DFT results

Q: What does r²SCAN give for a vacant Si site near the boundary between SiO2 and a Si(110) substrate (1.0 Å into the Si from interface 1, at a site bonded to 1 O + 3 Si) (remark: one site in one model; shallow levels aren't counted; includes a wider rearrangement of the stack)?
A: The Fermi-level-independent charge state within the band gap of Si is 0.00 e.